{"compound": "Al2Ir2MnCrTi2", "space_group": "P-4m2, no. 115", "method": "r²SCAN", "calculated band gap [eV]": 0.08}
{"compound": "Co2LiRbBr8", "space_group": "P-1, no. 2", "method": "HSE06", "calculated band gap [eV]": 1.97}